Computed values

| Compound | System | Functional | Remark | Adsorption energy difference from the bare surface (positive if weaker) [eV] |
|---|---|---|---|---|
| N2H4 on Mo(110) precovered with 1.7 ethylbenzene molecules per nm² | 1.75 nm² cell, PhEt: ethylbenzene | rev-vdW-DF2 | this method missed its lab check on clean surfaces; the search may have missed a lower arrangement of the layer; the clean surface's cell may differ in width | 0.44 |
| adsorbed atomic H on (0001)-oriented ruthenium precovered with 1.3 × 10¹⁴ EtCp ligands/cm² | 1.59 nm² cell | rev-vdW-DF2 | this method missed its lab check on clean surfaces; the clean surface's cell may differ in width | 0.05 |
| Ni(tmeda)Cl2 adsorbed on Ni/Si-terminated NiSi(111) precovered with 2.6 H per nm² | 1.54 nm² cell, tmeda: tetramethylethylenediamine | RPBE//rev-vdW-DF2 | the same calculation in rev-vdW-DF2 missed its lab check on clean surfaces; an adsorbed state may be short-lived; it may split as it lands; may be bound too weakly, as this method favours another spin; it binds differently on the clean surface | 0.42 |
| Rh(acac)(CO)2 adsorbed on Rh(111) precovered with 10.2 O per nm² | 1.57 nm² cell, acac: acetylacetonate | r²SCAN+rVV10//rev-vdW-DF2 | the same calculation in rev-vdW-DF2 missed its lab check on clean surfaces; the slab's lower magnetic state isn't used; it binds differently on the clean surface | 2.56 |
| Al(CH3)3 adsorbed on Al-terminated θ-CuAl2(001) precovered with 2.2 dmap per nm² | 1.83 nm² cell, dmap: 1-dimethylamino-2-propoxide | RPBE//rev-vdW-DF2 | the same calculation in rev-vdW-DF2 missed its lab check on clean surfaces; the surface itself rearranges; the clean surface's cell may differ in width; it binds differently on the clean surface | 0.00 |
| SiH2I2 on Si-terminated tetragonal MoSi2(112) with 12.1 preadsorbed O atoms per nm² | 1.24 nm² cell | r²SCAN+rVV10//rev-vdW-DF2 | the same calculation in rev-vdW-DF2 missed its lab check on clean surfaces; the surface itself rearranges; the layer has a lower arrangement that the search missed; may include a further rebuilding of the surface; it binds differently on the clean surface | -0.10 |
| Co(tmeda)Cl2 adsorbed on Co/Si-terminated CoSi(100) precovered with 16.6 Si per nm² | 1.56 nm² cell, tmeda: tetramethylethylenediamine | rev-vdW-DF2 | this method missed its lab check on clean surfaces; the surface itself rearranges; the layer rearranges into a lower form than its reference; an adsorbed state may be short-lived; it binds differently on the clean surface | 0.92 |
| Al(CH3)3 adsorbed on Al/Ni-terminated NiAl(110) precovered with 8.5 CO per nm² | 0.94 nm² cell | RPBE//rev-vdW-DF2 | the same calculation in rev-vdW-DF2 missed its lab check on clean surfaces; it may split as it lands; it binds differently on the clean surface | 0.13 |
| atomic O adsorbed on Ir(111) precovered with 1.9 (MeCp) per nm² | 1.61 nm² cell | rev-vdW-DF2 | this method missed its lab check on clean surfaces; the clean surface's cell may differ in width | -0.04 |
| Si2H6 adsorbed on Si-terminated TaSi2(10-12) precovered with 6.5 I per nm² | 1.53 nm² cell | r²SCAN+rVV10//rev-vdW-DF2 | the same calculation in rev-vdW-DF2 missed its lab check on clean surfaces; the surface itself rearranges; an adsorbed state may be short-lived; an adsorbate has partly split; it may split as it lands; the search may have missed a lower arrangement of the layer; it binds differently on the clean surface | 1.21 |
| atomic Cl adsorbed on Si-terminated NiSi2(111) precovered with 3.3 (EtCp) per nm² | 1.54 nm² cell | optB88-vdW//rev-vdW-DF2 | the same calculation in rev-vdW-DF2 missed its lab check on clean surfaces; the layer rearranges into a lower form than its reference; the search may have missed a lower arrangement of the layer; the clean surface's cell may differ in width | 0.34 |